Calculated properties

Task: estimate the r2SCAN result for RhAlO3 (0001) [P63/mmc, hexagonal].
Answer: ionization potential 5.6 eV

Q: What does r²SCAN+rVV10 give for AlSr3N3 (111) [C2/m, monoclinic]?
A: The ionization potential is 2.5 eV.

Task: estimate the r2SCAN result for VAlO4 (01-12) [P3121, trigonal].
Answer: ionization potential 8.2 eV

Task: estimate the r²SCAN+rVV10 result for AgBi2O6P (001) [P21, monoclinic].
Answer: ionization potential 5.3 eV